DFT results

La3CuO2S3 (space group Pnma) by r2SCAN => formation energy -2.69 eV/atom